Calculated properties

Calculations on the reaction Hf(NEtMe)4 → C12H31HfN4* + H* (by C-H scission; Hf(NEtMe)4 = tetrakis(ethylmethylamido)hafnium) at a full inhibitor layer of bis(dimethylamino)dimethylsilane (bound by SiMe2(NMe2)2 → SiC4H12N* + C2H6N*; 1.3 per nm²) on bare tungsten(110) (1.48 nm² cell, gas at 10 Pa) with transition-state theory on rev-vdW-DF2//r2SCAN+rVV10 (remark: not checked against measurements; a product has no bond to the surface, and might desorb; an unconfirmed saddle; with estimated vibrations) yield a log10 of the back-reaction rate constant in s⁻¹ at 250 °C of 4.6. With transition-state theory on optB88-vdW//r2SCAN+rVV10, we obtain for the reaction WF6 → WF5* + F* at a full inhibitor layer of acetylacetone (enol) (bound by Hacac → C5H7O2* + ½ H2; 3.4 per nm²), less one molecule per cell, on pristine TiN(100) (1.78 nm² cell, gas at 10 Pa) (remark: not checked against measurements; from a constrained structure, not a true saddle; the rate leaves out the wait in a deeper state, so may be far too fast; the top may be a constrained point on the way into the layer; with estimated vibrations) a log10 of the back-reaction rate constant in s⁻¹ at 400 °C of -5.9 and a log10 of the reactive sticking probability at 400 °C of 0.0. With transition-state theory on rev-vdW-DF2//r2SCAN+rVV10, we obtain for the reaction RuO4 → RuO3* + O* at a full inhibitor layer of methanethiol (bound by MeSH → CH3S* + ½ H2; 6.3 per nm²), less one molecule per cell, on bare Ru(0001) (1.57 nm² cell, gas at 10 Pa) (remark: not checked against measurements; from a constrained structure, not a true saddle; its electronic state is in doubt; the inhibitors move aside, over an unknown barrier; with estimated vibrations) a log10 of the back-reaction rate constant in s⁻¹ at 250 °C of 2.7.